According to LDA on r2SCAN+rVV10 geometries, an unsupported (1̄11) nanosheet comprising 6 cationic layers of m-ZrO₂ (P21/c) (H₂O coverage of 2 per face, 2 Y in place of Zr and 1 missing O per 44 Å² cell, dopants in the second cation plane from the surface) (remark: the same calculation in r2SCAN+rVV10 missed its lab check) has a segregation energy from the film's middle (negative if favorable) of -0.229 eV per Y.
According to r2SCAN with HSE06 band edges, a Cr_C center in Si₂CN₄ [Aea2] (remark: the carriers may be the host's own; a charge may not be stable; this method missed its lab check) has a lowest stable charge of -3 e.
According to r2SCAN, an Y_Al center in PtAl₂ [Fm3̄m] has a Bader charge of Y of 1.66 e, a magnetic moment of Y of 0 μB, a relaxation volume of 15.0 Å³, a shortest Y-Pt distance of 2.71 Å and a shortest Y-Al distance of 3.09 Å.
According to PBEsol on HSE06 geometries, the Hᵢ-Y_Al complex in w-AlN (charge 0, spin 1/2, about Cs symmetry, nucleus: Y with 1 H at 2.15 Å and 5 N at 2.16 to 2.90 Å, part of the defect, 2.15 Å from the atom with the most spin) (remark: this charge is never the stable one) has a net spin on the atom (in its Voronoi cell) of 0.022 electrons.
According to r2SCAN+rVV10, the band of the antisymmetric C-H stretch of CH3 bonded to C (3 modes per cell) at the reacting site after the step AlMe2(OiPr) → AlMe(OiPr)* + Me* on bare Ru(0001) (1.0 nm² cell) (remark: the product may have lower forms) has a mean length of the stretching bonds of 1.093 Å and a Cartesian force constant between the bond's two atoms (along the bond) of 29.9 eV/Å².
At the r2SCAN level, Co migration by the vacancy mechanism in RhAl [Pm-3m] (on Al's site, paired with a vacancy of Al) shows a Bader charge of Co (at the transition state) of 0.44 e, a magnetic moment of Co (at the transition state) of 2.05 μB, a relaxation volume (at the transition state) of 0.8 Å³ and a shortest Co-Rh distance (at the transition state) of 2.35 Å.
According to r2SCAN+rVV10, a gain peak (mostly the O-H stretch of hydrogen-bonded OH bonded to three Al; the highest in wavenumber of 3 such) in the infrared difference spectrum (after less before, reacting groups only, field normal to the surface, 20 cm-1 line width) of the step O-H* + SiMe3(NMe2) → O-SiMe3* + HNMe2 on hydroxylated α-Al₂O₃(11̄02) surface with 4.1 terminal and 4.1 bridging OH groups per nm² (cell area 1.2 nm²) (remark: such values missed their lab check in r2SCAN+rVV10; the product may have lower forms) has a harmonic wavenumber of 2993 cm-1.
At the r2SCAN+rVV10 level, antipolar Pbca HfO₂ co-doped with 6.25% Al and 6.25% Gd on the cation sublattice and charge-compensated by 3.12% vacancies on the O sublattice (relaxed lattice parameters and positions (zero stress), one Hf₂₈Al₂Gd₂O₆₂ SQS, no configurational averaging) shows a volume per cation site of 32.99 Å³.
At the optB88-vdW//rev-vdW-DF2 level, the reaction Sc(Me-amd)3* → Sc(Me-amd)2* + Me-amd* on Al/Sc-terminated Al3Sc(111) precovered with 6.9 CH3 per nm² (2.03 nm² cell, Me-amd: N,N'-dimethylacetamidinate) (remark: the same calculation in rev-vdW-DF2 missed its lab check on clean surfaces' barriers; the layer rearranges into a higher form than its reference, and a lower one may exist; no saddle, and the path may rise further) shows an energy of the proposed path's top above the adsorbed reactant of 1.28 eV and an energy of the proposed path's top relative to the gas-phase reactant of 0.04 eV.
At the DD-r2SCAN level, Ti on Si's site next to interstitial N in 4H-SiC [P63mc] (in its lowest form at each charge) (remark: the spin is unsure; its two charges lie on unlike sites or axes; not checked against measurements) shows a transition level above valence band (+1/0) of 0.60 eV, a pressure coefficient of the transition level's height above the valence band (+1/0) of 7 meV/GPa and a pressure coefficient of the transition level's depth below the conduction band (+1/0) of -4 meV/GPa.
According to r2SCAN, an In atom (bonded to 6 O; 3.84 Å from the defect) at an O vacancy holding two H (charge 0; as two H on metals; the missing O was bonded to 3 In and 1 Zn; nearest metals In at 2.0 Å, In at 2.1 Å, In at 2.4 Å, Zn at 2.7 Å and In at 3.3 Å) in amorphous ternary oxide containing indium and zinc in a mole ratio of 2 to 1 (remark: not checked against measurements; a learned potential made the glass; with the core hole its sign may differ) has an initial-state In 1s binding-energy shift (relative to its element's mean in the defect-free film) of 0.45 eV and an initial-state In 1s binding-energy shift (relative to the same atom without the defect) of 0.22 eV.
According to PBEsol ΔSCF on r2SCAN+rVV10 geometries, an O atom (bonded to H and C, and to La of the surface; donating an H bond to O) of intact adsorbed acetylacetone (enol) on La₂O₃(0001) (hexagonal, hydroxylated, 10.0 OH/nm²) (areal coverage of 0.83 per square nanometer) (remark: not checked against measurements; one of several forms of this termination; the surface is metastable, as it has a lower form; at best metastable, as a reacted form is lower; a bond of the surface opens; a little less sure, as it converged slowly) has a core-level O 1s binding-energy shift (relative to O bonded to H and C in gaseous Hacac) of -3.07 eV.
According to G0W0@ωB97X-D3(BJ)//ωB97X-D3(BJ), gaseous InF3(py) (name: trifluoro(pyridine)indium) (remark: not checked against measurements) has a binding energy of occupied level 14 (counted from the highest, with levels of like energy grouped) of 17.7 eV, a binding energy of occupied level 15 (counted from the highest, with levels of like energy grouped) of 19.3 eV, a binding energy of occupied level 16 (counted from the highest, with levels of like energy grouped) of 22.0 eV, a binding energy of occupied level 17 (counted from the highest, with levels of like energy grouped) of 25.0 eV, a binding energy of occupied level 18 (counted from the highest, with levels of like energy grouped) of 25.8 eV and a binding energy of occupied level 19 (counted from the highest, with levels of like energy grouped) of 26.7 eV.
According to r2SCAN+rVV10, a rearranged form of bare C54-TiSi2(001), after adsorbing 0.6 F per nm² (1.57 nm² cell) (remark: a rebuilt layer, which a real surface needn't reach; from a provisional projection) has a mean F-Ti ICOHP (added F bonded to 2 Ti) of -3.20 eV and a mean F-Ti bond order ICOBI (added F bonded to 2 Ti) of 0.37.
At the r2SCAN level, an O atom (bonded to 3 Ga; 3.38 Å from the defect) at an O vacancy holding one H (charge -1; as H on metal; the missing O was bonded to 1 In and 2 Ga; nearest metals In at 1.8 Å, Ga at 1.8 Å, Ga at 2.4 Å, Ga at 3.2 Å and Ga at 3.3 Å) in amorphous oxide with a metal composition of In:Ga:Zn = 1:4:1 (remark: such values missed their lab check; a learned potential made the glass; metals trap two of the electrons, and in HSE06 such forms are almost never as stable as charge +1; the sign means little, as η is near 1) shows a quadrupole coupling C_Q of ¹⁷O of 4.14 MHz and a field-gradient asymmetry η of 0.94.
At the PBEsol level, the band of the bend of OH bonded to Hf and Si (one mode per cell) at the reacting site before the step O-HfCl3* + iPrOH → O-HfCl2(OiPr)* + HCl (earlier: HfCl4 binds at O-H and loses Cl as HCl) on α-cristobalite SiO2(101) with 4.9 single silanols per nm² (1.6 nm² cell) (remark: not checked against measurements) shows an infrared intensity (per cell, field normal to the surface) of 82 km/mol.
According to r2SCAN, the 20 O atoms (those within 4 Å of the defect) at an O vacancy with one H 3.5 Å away (charge -1; as H on metal; the missing O was bonded to 2 Ga and 1 Zn; the metals nearest to the vacant site are Ga at 1.3 Å, Ga at 1.8 Å, Zn at 2.1 Å, Ga at 3.2 Å and Ga at 3.5 Å) in amorphous Ga-Zn oxide (Ga:Zn = 2:1) (remark: not checked against measurements; a learned potential made the glass; metals trap two of the electrons; without the cell's charged background, about 0.2 eV higher per unit of positive charge) has a mean initial-state O 1s binding-energy shift (relative to the same atoms without the defect) of -0.18 eV.
According to r2SCAN+rVV10 on rescaled rev-vdW-DF2 geometries, substitutional Zr at the Ta site 4.2 Å below the Si-terminated TaSi₂(101̄2) surface (remark: the same calculation in rev-vdW-DF2 missed its lab check on pure metals) has a substitution energy (Zr taken from solid Zr, Ta returned to solid Ta) of 0.02 eV.
According to r2SCAN, an O atom (bonded to 1 Ga and 3 Zn at 1.89 to 2.00 Å) in amorphous oxide with a metal composition of In:Ga:Zn = 1:1:4 (quenched structure 6, no defects) (remark: such values missed their lab check; a learned potential made the glass) has a quadrupole coupling C_Q of ¹⁷O of -2.34 MHz and a field-gradient asymmetry η of 0.22.
At the PBEsol ΔSCF on r2SCAN+rVV10 geometries level, a C atom (bonded to H and 2 C) of intact adsorbed hexafluoroacetylacetone (enol) on bare (001) surface of monoclinic HfO₂ (areal coverage of 0.95 per square nanometer) (remark: not checked against measurements; the surface is metastable, as it has a lower form; at best metastable, as a reacted form is lower; a bond of the surface opens) shows a core-level C 1s binding-energy shift (relative to C bonded to H and 2 C in gaseous Hhfac) of -1.38 eV.
According to binary-encounter-Bethe (BEB) theory on G0W0 levels//ωB97X-D3(BJ), gaseous Si(NHMe) (name: (methylamido)silicon) (remark: not checked against measurements) has a total electron-impact ionization cross section at 50 eV of 9.53 Å², a total electron-impact ionization cross section at 70 eV of 9.65 Å², a total electron-impact ionization cross section at 100 eV of 9.06 Å², a total electron-impact ionization cross section at 200 eV of 6.87 Å², a total electron-impact ionization cross section at 500 eV of 3.90 Å² and a total electron-impact ionization cross section at 1000 eV of 2.33 Å².
At the ωB97M-V//ωB97X-D3(BJ) level, gaseous Zr(vinyl)(NMe2)3 (name: tris(dimethylamido)(vinyl)zirconium) (remark: not checked against measurements; the ion is at best metastable) shows an adiabatic electron affinity of -0.13 eV and an anion vertical detachment energy of 0.39 eV.
According to r2SCAN, GaN in the flat-layer P6_3/mmc-type hexagonal structure (planarity imposed), with Mg on 16.7% and Zr on 16.7% of cation sites (in-plane cell vectors of the wurtzite phase's (0001) plane scaled by 0% biaxial strain, one special quasi-random Ga₃₂Mg₈Zr₈N₄₈ cell) (remark: not checked against measurements) has a lattice constant a of 3.293 Å and a lattice constant c of 4.938 Å.
At the detailed balance with unit sticking on rev-vdW-DF2 level, AlH2(Me-amd) adsorbed on Al/Cu-terminated θ-CuAl2(101) (Me-amd: N,N'-dimethylacetamidinate) (remark: this method missed its lab check on binding energies) shows a log10 of the desorption rate constant in s⁻¹ (200 °C) of 3.5, a log10 of the desorption rate constant in s⁻¹ (300 °C) of 6.3 and a log10 of the desorption rate constant in s⁻¹ (400 °C) of 8.3.
According to TASK on r2SCAN geometries, F-43m AlSb containing 5.4×10²⁰ cm⁻³ of S_Sb defects (3.12% of Sb sites) (periodic doping, neutral charge state, lattice vectors held at pristine r2SCAN+rVV10 values, SOC off) (remark: not checked against measurements; its carriers are neither clearly free nor bound; the conduction band edge is ill-defined) has a shift on doping of the lowest level into which the conduction band edge splits of -0.166 eV, a spectral weight of the lowest level into which the conduction band edge splits of 46 %, a shift on doping of the second-lowest level into which the conduction band edge splits of 0.039 eV and a spectral weight of the second-lowest level into which the conduction band edge splits of 47 %.
At the optB88-vdW//rev-vdW-DF2 level, CH₄* → CH₃* + H* on D0₂₃-ZrAl₃(110), Al-terminated (remark: the same calculation in rev-vdW-DF2 missed its lab check) shows an activation barrier from the adsorbed reactant of 1.45 eV and an energy of the transition state relative to the gas-phase reactant of 1.28 eV.
At the HISS + transition-state theory with r2SCAN prefactors level, V_O in low-density a-InGaZnO₄ (4.75 g/cm³) (realization no. 8 of the 168-atom cell) (remark: a learned potential made the glass; not checked against measurements; corrected for the glass's own relaxation; a lower path may be missing) shows a log10 of the defect's diffusivity in cm²/s (charge +2, at 100 °C) of -23.6, a log10 of the defect's diffusivity in cm²/s (charge +2, at 200 °C) of -19.2, a log10 of the defect's diffusivity in cm²/s (charge +2, at 300 °C) of -16.3 and a log10 of the defect's diffusivity in cm²/s (charge +2, at 400 °C) of -14.3.
According to HISS, the Hᵢ-V_Ga complex in zinc-blende GaAs (total magnetization (μB): 2 for q = 0, 1 for q = -1) (remark: the spin is unsure; the carrier changes its orbital on the way; from an extrapolated curve; such barriers missed their lab check, and real ones can be far lower) has a classical capture barrier from the configuration-coordinate curves (hole capture at charge -1) of 0.03 eV.
According to RPBE at r2SCAN's lattice, the Fᵢ-Sn_Ga complex in wurtzite GaN [P6₃mc] (q = 0, point group Cs) has a mean distance from F to 2 Ga neighbours (for the defect's F) of 2.032 Å.
According to r2SCAN, decohesion at a (111) layer of aluminum atoms substituting for copper in Cu [Fm3̄m] (18.09 Al atoms/nm² (1 per primitive in-plane cell), charge-neutral supercell, cleaved between atomic layers 2.06 Å apart) (remark: this method missed its lab check) has a change in the relaxed work of separation per Al atom (its segregation energy from the crystal to the new surface, negative if it embrittles) of -0.22 eV and a relative change in the relaxed work of separation (from the pure crystal's) of -20.1 %.
According to rev-vdW-DF2, SiH₃CH₃ adsorbed on Si-terminated PtSi(011) (b < a < c) precovered with 17.7 Pt nm⁻² (surface cell area 1.58 nm²) (remark: this method missed its lab check on clean surfaces; an adsorbed state may be short-lived; it may split as it lands) has an adsorption energy (negative if bound) of -0.40 eV and a change in adsorption energy from the clean surface (positive if weaker) of -0.09 eV.
According to DD-r2SCAN, a F_O center in cubic Y₂O₃ [Ia3̄] (net magnetization 1 μB (q = 0), 0 μB (q = -1), metastable geometry for q = 0) (remark: it has rearranged away from the named sites) has a mass-weighted displacement ΔQ between the charge states (0/-1) of 1.96 amu^½ Å and a largest displacement of an atom between the charge states (0/-1) of 0.16 Å.